Simulation summary

PBE run on CdO₆Zn₅ in Cm, no. 8, +2% uniaxial strain along [100] finished: harmonic mean of the directional hole effective masses = 0.289 m_0, ΔE vs. the undeformed cell = 1.531 meV per atom, uniaxial stress (tension positive) = 2.075 GPa
PBEsol run on Fe₅Ni₂Pt₃ in P4/mmm, no. 123 finished: cell volume per atom = 12.4 Å3/atom